Calculated properties

* 2H-AlCuO2 (10-10) surface, 9.9 Å thick film: r2SCAN electron affinity 3.09 eV
* MoWS3Se (space group #8), sheet, N = 2 layers: EV93 (remark: doubtful) electron affinity 4.29 eV
* LiMnF4 (space group P21/c), (110) surface, 8.5 Å film: LDA+U electron affinity 5.70 eV
* HfZr2SiC4 (space group P3m1), (11-20) surface, 6.9 Å film: HSE06 electron affinity 2.33 eV